Simulation summary

LAK on r²SCAN geometries predicts that an O atom (bonded to 2 In, 1 Ga and 1 Zn at 1.98 to 2.26 Å) in amorphous InGaZnO4 generated with a cooling rate of 3 K/ps (no defects, quench #4) (remark: such values missed their lab check; a learned potential made the glass) has a nuclear quadrupole coupling constant C_Q of ¹⁷O of 2.66 MHz.